monoclinic HfO2 [P21/c], In on Hf's site next to S on O's site, charge +3, on the O site with 4 Hf at 2.14 to 2.25 Å
functional: DFT (r2SCAN)
q_Bader(Hf) for one atom 3.3 Å from the defect center: 2.58 e
q_Bader(O) for one atom 3.5 Å from the defect center: -1.38 e
q_Bader(Hf) for one atom 3.6 Å from the defect center: 2.61 e
q_Bader(O) for one atom 3.6 Å from the defect center: -1.33 e
q_Bader(O) for one atom 3.9 Å from the defect center: -1.37 e
q_Bader(O) for one atom 4.0 Å from the defect center: -1.32 e